When the reaction Zr-O + NH3 → Zr-NH2 + H-O of one molecule with one Zr-O bond in ZrSiO₄ (amorphous) (pre-reaction complex at one 1.98 Å bond chosen for a low-energy transition state, attacked Zr bonded to 6 O, leaving O bonded to 2 Zr, Zr–O–Zr angle 103°) is calculated with r2SCAN+rVV10 (remark: a learned potential made the glass; other bonds change too), the q_Bader(attacked Zr) is 2.69 e, the net Bader charge on the departing O is -1.18 e, the Bader charge of the nitrogen from the molecule is -1.31 e and the Bader charge of the transferred hydrogen is 0.48 e.